{"compound": "V_N–F complex near the pseudomorphic Al0.25Ga0.75N/GaN(0001) interface", "system": "1.0 Å into the Al0.25Ga0.75N from interface 1, the Ga face, (0001), of GaN against Al0.25Ga0.75N", "method": "DFT-HSE06", "remark": "one site in one model; not checked against measurements", "passivation reaction energy relative to F2 molecules, with the Fermi level at GaN midgap (negative if exothermic) [eV]": -4.24, "passivation energy using HF, liberating 1/2 H2, negative when exothermic, with E_F at gap centre of GaN [eV]": -1.33}
{"compound": "Sc substituting for one Si atom in the first atomic plane of the Si-terminated (011) surface of RhSi in the MnP-type structure", "system": "b < a < c setting", "method": "rev-vdW-DF2", "height of Sc relative to the top atomic plane of the clean surface [Å]": 0.58, "off-centre displacement of the scandium atom [Å]": 0.58, "distance between Sc and the closest Rh atom [Å]": 2.62, "distance between Sc and the closest Si atom [Å]": 2.82, "atoms-in-molecules (AIM) charge of scandium [e]": 1.37, "largest host-lattice atomic displacement u_max [Å]": 0.17}
{"compound": "AlN", "system": "boron-vacancy pair (BAl–VN), spin magnetic moments of 0 and 1 μB in charge states +3 and +2, respectively", "method": "DD-r²SCAN", "configuration coordinate displacement ΔQ for the +3/+2 transition [amu^½ Å]": 2.97, "largest single-atom relaxation between charge states +3 and +2 [Å]": 0.37}
{"compound": "AsGa", "space_group": "F-43m", "system": "Ga-site Ge in the core of the 90° Ga-core Shockley partial, Burgers vector 1/6⟨112⟩, line along ⟨110⟩, glide plane (111), core structure: glide set, with the double-period reconstruction, one defect per 16.0 Å of line", "method": "HSE06 on r²SCAN geometries", "remark": "not checked against measurements", "equilibrium charge state q at the dislocation core for E_F = E_VBM + E_g/2 [e]": 1, "lowest-formation-energy charge state in the bulk crystal, E_F at midgap [e]": 1}
{"compound": "CTi", "space_group": "Fm-3m", "system": "rhodium on the carbon site (RhC)", "method": "DFT-r2SCAN", "QTAIM atomic charge q(Rh) [e]": -0.90, "μ(Rh) [Bohr magnetons]": 0, "defect relaxation volume [Å3]": 14.8, "nearest Rh–Ti separation [Å]": 2.21, "nearest Rh–C separation [Å]": 2.43}
{"compound": "GaF3(01-12) at its fivefold site", "system": "ligand transfer F* + BCl3 → Cl* + BFCl2, which hands Cl to a top Ga atom (originally bonded to 5 F), 2.01 nm² cell", "method": "r²SCAN+rVV10", "remark": "not checked against measurements", "energy of the most stable bound configuration located relative to reactants at infinite separation [eV]": -2.08}
{"compound": "reaction Co(Me-amd)2* → Co(CH3NC(CH3)NCH2)(Me-amd)* + H* on Co/Si-terminated CoSi(100) precovered with 6.4 Cl per nm²", "system": "1.56 nm² cell, Me-amd: N,N'-dimethylacetamidinate", "method": "harmonic transition-state theory on r²SCAN+rVV10//rev-vdW-DF2", "remark": "the same calculation in rev-vdW-DF2 missed its lab check on clean surfaces' barriers; the energy of spin polarization is rev-vdW-DF2's; the barrier may be far too high, as the path may not begin at the reactant's lowest pose; the surface itself rearranges; the layer rearranges into a higher form than its reference, and a lower one may exist; the barrier may be too low, as DFT didn't follow the whole path; the slab's lower magnetic state isn't used; may be too fast, as any rise to the separated fragments isn't counted; may be bound too weakly, as this method favours another spin", "log10 of the rate constant of the forward reaction in s⁻¹ at 200 °C": 3.5, "log10 of the rate constant of the forward reaction in s⁻¹ at 300 °C": 5.2, "log10 of the rate constant of the forward reaction in s⁻¹ at 400 °C": 6.4}
{"compound": "pseudomorphic Si0.75Ge0.25/Si(001)", "system": "Si atom (bonded to 3 Si at 2.36 to 2.50 Å; 2.0 Å from the defect's centre; 7.8 Å into the Si from the other interface) at a Si vacancy (charge 0; 7.5 Å into the Si from the interface) in a stack", "method": "PBEsol ΔSCF on HSE06 geometries", "remark": "atoms' shifts narrowly missed their lab check; one small model of the interface; the frozen core made Si's shifts 12% too large in test molecules", "change in the same atom's Si 2p binding energy on introducing the defect [eV]": -0.07, "ΔE_B^initial(Si 2p) vs. the same atom without the defect [eV]": 0.41, "screening part of the defect-induced Si 2p core-level shift (same atom, with vs. without the defect) [eV]": -0.48}
{"compound": "MoO2Br2* → MoOBr2* + O* on Br-precovered, Si-terminated tetragonal MoSi2(112) (6.5 Br/nm²)", "system": "cell cross-section 1.24 nm^2", "method": "harmonic transition-state theory on rev-vdW-DF2", "remark": "this method missed its lab check on clean surfaces' barriers; the layer has a lower arrangement that the search missed; the saddle has no imaginary mode on a rigid slab; the surface itself rearranges; may be too fast, as any rise to the separated fragments isn't counted", "log10 γ (reaction probability per gas-phase collision with the surface, no blocking by the layer, 300 °C)": -0.2}
{"compound": "zinc at the Σ13 (510)[001] symmetric tilt boundary of face-centered cubic Cu", "system": "one solute per 0.98 nm² of GB, occupying the most loosely packed Cu site", "method": "DFT-r2SCAN", "remark": "this method missed its lab check", "segregation energy relative to a substitutional site in bulk Cu (negative = favorable segregation) [eV]": -0.21}
{"compound": "α-cristobalite SiO2(101) with 4.9 single silanols per nm²", "system": "reaction O-AsCl2* + H2O → O-AsCl(OH)* + HCl (co-reactant's ligand exchange; following O-H* + AsCl3 → O-AsCl2* + HCl; the grafted As is bonded to one O of the surface), 1.63 nm² cell", "method": "transition-state theory on HSE06-D3(BJ)//r²SCAN+rVV10 with a CCSD(T) cluster correction", "remark": "r2SCAN+rVV10 missed its lab check on barriers; a higher saddle may lie on the way", "log10(k/s⁻¹) from the adsorbed state at 300 °C": 2.6, "log10(k/s⁻¹) from the adsorbed state at 400 °C": 4.0}
{"compound": "4H-CSi", "space_group": "P63mc", "system": "silicon antisite on the carbon site next to vanadium on the silicon site, 4H polytype, charge 0, spin 1/2, on the quasi-cubic site of C and the quasi-cubic site of Si, about C1 symmetry, nucleus: Si with 4 C at 1.86 to 1.94 Å, 2.67 Å from the atom with the most spin", "method": "r²SCAN on HSE06 geometries", "remark": "the isotropic part lacks core polarization", "isotropic HFCC of ²⁹Si [MHz]": -20.6, "anisotropic ²⁹Si hyperfine constant b (A∥ = a + 2b) [MHz]": -1.00}
{"compound": "isolated palladium adatom at a B step on Pd(111)", "method": "transition-state theory on r²SCAN+rVV10 with PBEsol's prefactor", "remark": "this method missed its lab check on barriers; the slab's magnetism may be an artefact", "single-path rate of adatom descent at the step via the hopping mechanism at 25 °C [s⁻¹]": 16, "single-path rate of adatom descent at the step via the hopping mechanism at 100 °C [s⁻¹]": 2800, "single-path rate of adatom descent at the step via the hopping mechanism at 250 °C [s⁻¹]": 970000, "single-path rate of adatom descent at the step via the hopping mechanism at 400 °C [s⁻¹]": 2.5e+07}
{"compound": "bare Rh(111)", "system": "ordered monolayer of the phosphonic acid C6H7O3P (R-PO(OH)2 → RPO3* + H2, R = phenyl), 4.02 molecules per nm², 2 per cell", "method": "r²SCAN+rVV10 on rev-vdW-DF2 geometries", "remark": "this kind of calculation missed its lab check; such changes were mostly too negative", "work function change upon coating [eV]": -1.05}
{"compound": "diamond-cubic Ge", "space_group": "Fd-3m", "system": "In on Ge's site next to Sb on Ge's site, in its lowest form at each charge", "method": "DD-r²SCAN", "lowest principal value of the force dipole tensor at defect charge q = 0 (positive when it dilates the crystal) [eV]": 9.5, "second-largest principal component of the elastic dipole tensor for charge state 0 (positive if the defect expands the lattice) [eV]": 10.7, "maximum eigenvalue of the elastic dipole tensor P_ij for q = 0 (positive = expansive) [eV]": 10.7}
{"compound": "amorphous 1:3:6 indium-gallium-zinc oxide", "system": "Zn atom (bonded to 4 O; 2.54 Å from the defect) at interstitial H (charge -1; as H on metal; nearest metals In at 1.8 Å, Zn at 1.9 Å, Zn at 2.5 Å, Zn at 3.0 Å and Zn at 3.0 Å)", "method": "HSE06 on r²SCAN geometries", "remark": "such values missed their lab check; a learned potential made the glass; usually not the lowest form at this charge", "C_Q(⁶⁷Zn) [MHz]": -19.9}
{"compound": "NaCl-type AlN with 12.5% Li and 12.5% V substitution on the cation sublattice", "system": "fully relaxed, single Al36Li6V6N48 SQS", "method": "DFT-r2SCAN", "remark": "not checked against measurements", "unit-cell parameter a [Å]": 4.066}
{"compound": "wurtzite-phase Al0.67Sc0.33N(0001) layer between two platinum (111) contacts held at the same potential", "system": "8 cation planes thick, ordered alloy with zigzag chains of the rarer cation, fcc Pt strained to fit the film, single domain, with 1/3 F added for each outermost cation at its top interface, polarized toward the top interface", "method": "PBEsol on r²SCAN+rVV10 geometries", "remark": "not checked against measurements", "out-of-plane E-field in the film (negative if depolarizing) [MV/cm]": -4.1}
{"compound": "Zr substituting for Al at the Σ5 (210)[001] symmetric tilt grain boundary in CsCl-type NiAl", "system": "one Zr atom per 0.37 nm² of GB area, tension normal to the GB at 0 K, lateral lattice parameters fixed, 88-site bicrystal, minimum width 5.7 Å, GB spacing 14 Å", "method": "RPBE", "remark": "not checked against measurements; usually a few % past an instability", "theoretical strength σ_th (maximum normal stress in tension) [GPa]": 16.3}
{"compound": "HCOOH(ads) → CHOH(ads) + O(ads) on Ir(111) at a CO precoverage of 3.9 nm⁻²", "system": "cell cross-section 1.03 nm^2", "method": "r²SCAN+rVV10//rev-vdW-DF2", "remark": "not checked against measurements", "surface reaction energy ΔE, each adsorbate in its own cell [eV]": 0.28}
{"compound": "RuSi", "space_group": "Pm-3m", "system": "under uniaxial tension along [221], all other stress components relaxed", "method": "RPBE", "remark": "the same calculation in r2SCAN missed its lab check; in r2SCAN an instability sets in before the peak", "ideal tensile strength (first maximum of the true stress) [GPa]": 19.5}
{"compound": "Si28B6P4O75 glass (a borophosphosilicate with Si, B and P in the atomic proportions 14:3:2)", "system": "reaction Si-O + H2S → Si-SH + H-O of one molecule with one Si-O bond, reacted configuration for one typical 1.62 Å bond, starting first shell of attacked Si: 4 O, of departing O: 2 Si, starting angle at O 136°", "method": "r²SCAN+rVV10", "remark": "the glass is a bond-switching model", "attacked-Si Bader charge [e]": 3.13, "net Bader charge on the departing O [e]": -1.46, "AIM charge on the sulfur atom from the reactant molecule [e]": -0.81, "net atomic charge of the transferred H from Bader analysis [e]": 0.66}
{"compound": "Ga vacancy near the interface of an Al2SiO5 layer on a GaN(0001) substrate", "system": "6.1 Å deep in GaN from interface 1, the Ga-polar (0001) face of GaN in contact with Al2SiO5, 4-fold N coordinated", "method": "DFT-r2SCAN", "remark": "one site in one model; the defect moves or rebonds away from this site; not converged with the cell's size; an unsure charge correction; the same calculation in HSE06 missed its lab check", "effective U for charge state +3 [eV]": 0.70}
{"compound": "amorphous In-Ga-O with In:Ga = 1:2", "system": "In atom (bonded to 6 O; to 5 O without the defect; 2.96 Å from the defect) at interstitial H (charge -1; as a hydroxyl; nearest metals In at 2.5 Å, In at 2.5 Å, Ga at 2.5 Å, Ga at 2.6 Å and In at 2.6 Å)", "method": "HSE06 on r²SCAN geometries", "remark": "such values missed their lab check, which had only other elements; a learned potential made the glass; metals trap two of the electrons, and in HSE06 such forms are almost never as stable as charge +1", "¹¹⁵In quadrupole coupling C_Q (eQV_zz/h) [MHz]": -241}
{"compound": "Mo", "space_group": "Im-3m", "system": "randomly placed Ag atoms on Mo sites, 12.0 per 100 lattice sites, atoms at rest, averaged over directions", "method": "PBEsol + Kubo-Greenwood", "ρ_res [μΩ cm]": 63.5, "specific residual resistivity of the defects ρ_0/c [μΩ cm per % of sites]": 5.3}
{"compound": "amorphous 1:4:1 indium-gallium-zinc oxide", "system": "Ga atom (bonded to 4 O; 2.99 Å from the defect) at an O vacancy holding one H (charge +1; as H on metal; the missing O was bonded to 2 Ga and 1 Zn; nearest metals Zn at 1.6 Å, Ga at 1.7 Å, Ga at 3.1 Å, Ga at 3.1 Å and Ga at 3.3 Å)", "method": "DFT-r2SCAN", "remark": "not checked against measurements; a learned potential made the glass; without the cell's charged background, about 0.2 eV higher per unit of positive charge; with the core hole its sign may differ", "Ga 1s XPS binding energy shift (initial-state approximation) referenced to the mean of all Ga sites in the defect-free film [eV]": 0.24, "Ga 1s BE shift (initial state only, same atom, defective minus pristine) [eV]": -0.20}
{"compound": "tetragonal O3PbTi", "system": "arsenic on the oxygen site (AsO), 1b site, CN = 1 (Ti), d_avg = 1.76 Å", "method": "DD-RSH-CAM", "minimum As–O interatomic distance in charge state +7 [Å]": 1.76, "displacement of As from the lattice site in charge state +7 [Å]": 2.42}
{"compound": "hydroxylated α-Al2O3(0001), with 15.3 bridging OH per nm²", "system": "surface O atom (bonded to H and 2 Al, and to Zr of the adsorbate; donating 2 H bonds to O; level with the adsorbate-free surface's top heavy atom) beside the adsorbed product of the step O-H* + Zr(NEtMe)4 → O-Zr(NEtMe)3* + HNEtMe, coverage 0.73 per nm²", "method": "HSE06 ΔSCF on r²SCAN+rVV10 geometries", "remark": "its lab check passed, but had no case like this; the product may have lower forms", "O 1s binding energy (referenced to the vacuum level of the adsorbate-free surface, calibrated to one measured line) [eV]": 535.53, "O 1s core-level shift with respect to the substrate line [eV]": 1.38}
{"compound": "m-Hf0.5Zr0.5O2 (P21/c) with 1.56% S on the anion sublattice", "system": "fully relaxed, single Hf16Zr16O63S SQS", "method": "DFT-HSE06", "⟨ε^S⟩, static relative permittivity": 18.8, "minimum principal value of the static relative permittivity tensor at fixed strain": 15.8, "intermediate principal static κ at fixed strain": 19.5, "largest principal static relative permittivity ε^S": 21.3}
{"compound": "β-Ga2O3", "space_group": "C2/m", "system": "Hf on Ga's site next to interstitial O, charge 0, spin 1/2, on the Ga site with 6 O at a mean 2.00 Å, about C1 symmetry, nucleus: Ga with 6 O at 1.86 to 2.19 Å, 3.34 Å from the atom with the most spin", "method": "DD-PBE0 on HSE06 geometries", "remark": "this charge is never the stable one; the isotropic part lacks core polarization", "Fermi contact term for ⁶⁹Ga [MHz]": -30.3, "axial hyperfine coupling constant b of ⁶⁹Ga (with A∥ = a + 2b) [MHz]": 0.87}
{"compound": "amorphous 4:1:1 indium-gallium-zinc oxide", "system": "O atom (bonded to 4 In; 3.37 Å from the defect) at an O vacancy with one H 2.9 Å away (charge -1; as H on metal; the missing O was bonded to 3 In and 1 Zn; the metals nearest to the vacant site are In at 1.9 Å, In at 2.1 Å, Zn at 2.2 Å, In at 2.2 Å and In at 3.6 Å)", "method": "LAK on r²SCAN geometries", "remark": "such values missed their lab check; a learned potential made the glass; it may ionize in a larger cell; metals trap two of the electrons, and in HSE06 such forms are almost never as stable as charge +1", "electric quadrupole coupling constant C_Q of the O-17 nucleus [MHz]": -2.78}
{"compound": "N2OSi2", "system": "Si primary knock-on atom (PKA), sinoite structure, c < b < a, PKA bonded to 3 N and 1 O, 200-atom cell, 0 K, recoil along [0.4 -1 0.14], 32° from the nearest bond direction, impact parameter 0.5 Å to the Si atom 3.0 Å ahead, single trajectory at E_PKA = 56.3 eV", "method": "r²SCAN molecular dynamics", "number of surviving N vacancies": 0.00, "number of surviving O vacancies": 0.00, "number of surviving Si vacancies": 0.00, "number of surviving interstitials, off-site atoms and antisites": 3, "like-atom replacement count": 0.00, "distance between the initial and final positions of the primary knock-on atom (PKA) [Å]": 1.2}